β-VSO5 (space group Pnma)
functional: r²SCAN
magnetization M: 0.0 μB/atom